DFT results

Task: estimate the r²SCAN+DMFT at 600 K with a fixed double counting result for ScMn4Al8 (I4/mmm) (remark: with mostly assumed scattering).
Answer: paramagnetic PF (DMFT, 600 K) 0.0 μW/(cm K²) and paramagnetic DMFT electronic thermal conductivity at 600 K 16.1 W/(m K)

Task: estimate the DFT (r2SCAN) result for Ga3 Ni4 Si1 (R3, #146).
Answer: B0 174 GPa

Task: estimate the DFT (r2SCAN) result for CaB2O4 (Pbcn).
Answer: r2SCAN Boltzmann-transport lattice thermal conductivity κl along the best-conducting direction at 300 K 8.45 W/(m K)

In the lab, Ga2O3 (C2/m) shows a thermal conductivity of 0.2 W/(cm K) (β).
Task: estimate the Boltzmann equation in PBEsol result for β-gallium(III) oxide (temperature: 300).
Answer: isotropic average of κph at T = 300 K from the Peierls-Boltzmann equation at the PBEsol level 16.20 W/(m K), lattice thermal conductivity along the least conductive direction at 300 K (BTE, PBEsol) 12.29 W/(m K), lattice thermal conductivity anisotropy κ_max/κ_min at 300 K (PBEsol, BTE) 1.70, average fractional linewidth Γ/ω at T = 300 K from the phonon BTE with PBEsol force constants 1.38 % and ratio of off-diagonal to total phonon thermal conductivity at 300 K in a PBEsol BTE calculation 1.90 %